First-principles data

[r2SCAN meta-GGA] O_i defect in amorphous In-Ga-Zn oxide, cation ratio In:Ga:Zn = 3:1:2, charge -2, as an oxide ion, with O bonded to Ga at 1.79 Å, Zn at 2.00 Å, In at 2.13 Å (remark: a learned potential made the glass): harmonic frequency of the defect's highest localized mode with the host clamped = 701 cm-1, Bader charge on that O atom = -1.30 e
[r2SCAN meta-GGA] Cl interstitial in amorphous Ga-Zn-O (Ga:Zn = 2:1), charge -1, as a chloride ion, with Cl bonded to Zn at 2.28 Å, Zn at 2.71 Å, Zn at 2.82 Å (remark: a learned potential made the glass): harmonic frequency of the defect's highest localized mode with the host clamped = 274 cm-1, Bader charge on that Cl atom = -0.67 e
[r2SCAN meta-GGA] one F atom replacing one O atom in amorphous In-Ga-Zn oxide (In:Ga:Zn atomic ratio 1:2:1), charge +1, as a fluoride ion, with F bonded to Ga at 2.04 Å, Zn at 2.10 Å, In at 2.21 Å (remark: a learned potential made the glass): harmonic frequency of the defect's highest localized mode with the host clamped = 356 cm-1, Bader charge on that F atom = -0.79 e
[r2SCAN meta-GGA] F on O's site in amorphous Ga-Zn oxide (Ga:Zn = 1:5), charge +1, as a fluoride ion, with F bonded to Zn at 2.00 Å, Zn at 2.08 Å, Zn at 2.09 Å (remark: a learned potential made the glass): harmonic frequency of the defect's highest localized mode with the host clamped = 384 cm-1, Bader charge on that F atom = -0.79 e
[r2SCAN meta-GGA] F_O defect in a-Ga-Zn-O (Ga/Zn = 5/1), charge -1, as a fluoride ion, with two electrons trapped near it, with F bonded to Ga at 2.00 Å, Ga at 2.26 Å, Ga at 2.35 Å (remark: a learned potential made the glass; the ion has left its site, so it's more like an interstitial near a neutral vacancy): harmonic frequency of the defect's highest localized mode with the host clamped = 333 cm-1, Bader charge on that F atom = -0.81 e
[r2SCAN meta-GGA] F_O defect in a-In-Zn-O (In/Zn = 2/1), charge +1, as a fluoride ion, with F bonded to Zn at 2.20 Å, In at 2.23 Å, Zn at 2.48 Å, In at 2.55 Å (remark: a learned potential made the glass): harmonic frequency of the defect's highest localized mode with the host clamped = 280 cm-1, Bader charge on that F atom = -0.81 e